First-principles data

Crystal	Space group	Functional	Atomic volume [Å³/atom]
SrCa3Hf2Sn2O12	P-4	MACE-MPA-0 (machine-learned potential)	13.3